Compound	Space group	System	Theory	Remark	Result
TaCaBa2O6	#12	-0.5% (001) biaxial strain	MACE-MPA-0 (machine-learned potential)	-	volume per atom 15.8 A^3/atom
NbTaO5	#8	under +4.5% shear between [001] and [010]	r²SCAN0	-	computed E_gap 5.45 eV
PtCr2WN	#123	-	LDA	doubtful: it includes the strain energy of another functional's geometry	E_f -0.37 eV/atom
MoAg2	Immm	-	LDA	-	DOS near E_F (about ±0.2 eV) 1.191 states/eV per atom; average band velocity magnitude at E_F 2.868 10⁵ m/s; spin polarisation of the electronic states near the Fermi level 21.62 %
Rh5AgNi	#160	-	r2SCAN	-	volume per atom 13.8 A^3/atom
Co2Zr3Sc2	#12	pressurized to 1.5 GPa	r2SCAN	-	lattice constant a 11.04 angstrom; length of lattice vector b 3.306 angstrom; lattice parameter c 8.096 angstrom; density 5.927 g/cm³; mean NN distance 2.581 angstrom; shortest Zr–X distance (X in the first shell) 2.523 angstrom
Cd5HgSe3Te3	#6	-	r2SCAN	-	volume per atom 32.1 A^3/atom
Al3GaTi2	#166	-	r2SCAN	-	VRH shear modulus G 102.5 GPa; VRH-averaged elastic modulus E 240.1 GPa; stiffness matrix element C11 258.5 GPa; stiffness matrix element C12 51.08 GPa; stiffness matrix element C13 54.66 GPa; stiffness matrix element C33 258.2 GPa
Cu4RhTa	#216	-	optB88-vdW	without LO-TO splitting	top zone-centre optical mode 402 cm-1
AgCuY2Se4	#6	+2.4% (001) biaxial strain	PBEsol	-	electron band mass 0.61 mₑ
Lu2CCl2	R-3m	at 2 GPa	PBEsol+D3(BJ)	-	electron band mass 0.41 mₑ
Ti2TaSiC4	#156	(10-10) in-plane biaxial strain of -4.5%, no out-of-plane cell relaxation	HISS	-	DOS near E_F (about ±0.2 eV) 0.172 states/eV per atom; strain energy E_s 81.30 meV/atom; average in-plane stress (tensile positive) -25.27 GPa
Mn2CrGeS6	R3	-	r2SCAN	-	lattice constant a 6.145 angstrom; lattice parameter c 16.54 angstrom; density 3.932 g/cm³; mean NN distance 2.414 angstrom
Ce4Pt3AuIn2	Amm2	-	PET-OMat-S (machine-learned potential)	-	bulk modulus K 87 GPa
In2AgNaSe4	#39	-	WC	doubtful: the gap is so narrow that the bands may be crossed or inverted	computed E_gap 0.11 eV
Cd5SeTe4	#82	-	Stillinger-Weber (force field)	without LO-TO splitting	top zone-centre optical mode 229 cm-1
Co3FeAl4	P4/mmm	-	PBEsol	-	DOS near E_F (about ±0.2 eV) 0.522 states/eV per atom; spin polarisation of the electronic states near the Fermi level -33.18 %; largest on-site spin moment 0.341 μB
CrPt7	I4/mmm	+1.5% uniaxial strain along [001]	r2SCAN	doubtful	strain energy E_s 2.224 meV/atom
sinoite (Si2N2O)	-	under +1.2% shear between [100] and [010]	LAK	-	computed E_gap 5.59 eV
PtTiTe4	#164	-	BEEF-vdW	-	DOS near E_F (about ±0.4 eV) 0.566 states/eV per atom
C4H10Br2CuN10	#2	-	r²SCAN+rVV10	doubtful	hole effective mass m_h* harmonically averaged over directions 5.787 mₑ
Sc2MnTeO8	Cmmm	spins alternating (110) planes	TPSSh	-	largest on-site spin moment 2.855 μB; optical transition energy (median) 7.388 eV
chalcopyrite-type CuPN2	-	+1.6% (100) biaxial strain	DD-PBE0	-	computed E_gap 3.22 eV
Ge3Cl4Br2	#164	-	HSEsol	-	computed E_gap 3.16 eV